Calculated properties

Compound	Symmetry	Functional	Result
Sc2HfB6	P6/mmm	r²SCAN	3d-projected local density of states at the Fermi level per eV per scandium atom 0.51; 5d-projected local density of states at the Fermi level per eV per hafnium atom 0.49; 2p-projected local density of states at the Fermi level per eV per boron atom 0.094
ThAg2	P6/mmm	r²SCAN	6d-projected local density of states at the Fermi level per eV per thorium atom 0.80; 5f-projected local density of states at the Fermi level per eV per thorium atom 0.23; 4d-projected local density of states at the Fermi level per eV per silver atom 0.032
Mg3ZrCu8	P3m1	r²SCAN	4d-projected local density of states at the Fermi level per eV per zirconium atom 1.58; 3d-projected local density of states at the Fermi level per eV per copper atom 0.14
Th8Al4H11	P-42m	r²SCAN	6d-projected local density of states at the Fermi level per eV per thorium atom 0.43; 5f-projected local density of states at the Fermi level per eV per thorium atom 0.18; 3p-projected local density of states at the Fermi level per eV per aluminum atom 0.17; 1s-projected local density of states at the Fermi level per eV per hydrogen atom 0.009
Ta4GaC2P	P-6m2	r²SCAN	5d-projected local density of states at the Fermi level per eV per tantalum atom 0.47; 4s-projected local density of states at the Fermi level per eV per gallium atom 0.025; 4p-projected local density of states at the Fermi level per eV per gallium atom 0.17; 2p-projected local density of states at the Fermi level per eV per carbon atom 0.082; 3p-projected local density of states at the Fermi level per eV per phosphorus atom 0.087
La3Ni	Pnma	r²SCAN	5d-projected local density of states at the Fermi level per eV per lanthanum atom 0.83; 4f-projected local density of states at the Fermi level per eV per lanthanum atom 0.090; 3d-projected local density of states at the Fermi level per eV per nickel atom 0.30
ScPd2Bi	Fm-3m	r²SCAN	3d-projected local density of states at the Fermi level per eV per scandium atom 0.60; 4d-projected local density of states at the Fermi level per eV per palladium atom 0.13; 6s-projected local density of states at the Fermi level per eV per bismuth atom 0.033; 6p-projected local density of states at the Fermi level per eV per bismuth atom 0.15
RbAgMn2Br8	P-3	r²SCAN+U+rVV10	4d-projected local density of states at the Fermi level per eV per silver atom 0.18; 3d-projected local density of states at the Fermi level per eV per manganese atom 0.093; 4p-projected local density of states at the Fermi level per eV per bromine atom 0.25
AsP	P2/m	r²SCAN+rVV10	4s-projected local density of states at the Fermi level per eV per arsenic atom 0.003; 4p-projected local density of states at the Fermi level per eV per arsenic atom 0.032; 3p-projected local density of states at the Fermi level per eV per phosphorus atom 0.025
MnPd2Au3	Fddd	r²SCAN	3d-projected local density of states at the Fermi level per eV per manganese atom 0.18; 4d-projected local density of states at the Fermi level per eV per palladium atom 0.23; 5d-projected local density of states at the Fermi level per eV per gold atom 0.098
Hf10RuSb5	I422	r²SCAN	5d-projected local density of states at the Fermi level per eV per hafnium atom 0.61; 4d-projected local density of states at the Fermi level per eV per ruthenium atom 0.69; 5s-projected local density of states at the Fermi level per eV per antimony atom 0.009; 5p-projected local density of states at the Fermi level per eV per antimony atom 0.056
Li2PdBr5	Cmcm	r²SCAN+rVV10	4d-projected local density of states at the Fermi level per eV per palladium atom 0.24; 4p-projected local density of states at the Fermi level per eV per bromine atom 0.073
Ca4AuSnN2	Amm2	r²SCAN	3d-projected local density of states at the Fermi level per eV per calcium atom 0.097; 5d-projected local density of states at the Fermi level per eV per gold atom 0.059; 5s-projected local density of states at the Fermi level per eV per tin atom 0.030; 5p-projected local density of states at the Fermi level per eV per tin atom 0.57; 2p-projected local density of states at the Fermi level per eV per nitrogen atom 0.095
Ho5Si3C	P63/mcm	r²SCAN	5d-projected local density of states at the Fermi level per eV per holmium atom 0.68; 3p-projected local density of states at the Fermi level per eV per silicon atom 0.64; 2p-projected local density of states at the Fermi level per eV per carbon atom 0.76
GaIr2O6	P321	r²SCAN	4s-projected local density of states at the Fermi level per eV per gallium atom 0.010; 4p-projected local density of states at the Fermi level per eV per gallium atom 0.024; 5d-projected local density of states at the Fermi level per eV per iridium atom 1.08; 2p-projected local density of states at the Fermi level per eV per oxygen atom 0.32
V4Ge2C	Pbam	r²SCAN	3d-projected local density of states at the Fermi level per eV per vanadium atom 0.93; 4s-projected local density of states at the Fermi level per eV per germanium atom 0.006; 4p-projected local density of states at the Fermi level per eV per germanium atom 0.097; 2p-projected local density of states at the Fermi level per eV per carbon atom 0.029